First-principles data

the decomposition of surface-bound SiF4 to surface-bound SiF3 and F on Mo(321) with 16.2 coadsorbed Si atoms per nm² (simulation cell of 1.11 nm² in the surface plane) was studied in harmonic transition-state theory on RPBE//rev-vdW-DF2 (remark: the reactant is unbound in this method, so this means little), where its log10 of the forward rate constant in s⁻¹ (200 °C) equals -3.6, its log10 of the forward rate constant in s⁻¹ (300 °C) equals -0.9 and its log10 of the forward rate constant in s⁻¹ (400 °C) equals 1.0.
the reaction Ru(Cp)* + H* → Ru* + CpH* on Ru(10-15) was studied in harmonic transition-state theory on optB88-vdW//rev-vdW-DF2 (remark: the same calculation in rev-vdW-DF2 missed its lab check on barriers; the saddle is only one stage's, and another may be higher; the barrier may be far too high, as the path may not begin at the reactant's lowest pose; DFT didn't follow the whole path), where its log10 of the forward rate constant in s⁻¹ (200 °C, per site at unit coverages) equals -4.2, its log10 of the forward rate constant in s⁻¹ (300 °C, per site at unit coverages) equals -1.2, its log10 of the forward rate constant in s⁻¹ (400 °C, per site at unit coverages) equals 0.9 and its log10 of the backward rate constant in s⁻¹ (300 °C, per site at unit coverages) equals 6.1.